{"compound": "Sc2Ni2Se7", "space_group": "Fd-3m", "method": "HSEsol", "calculated band gap [eV]": 0.00}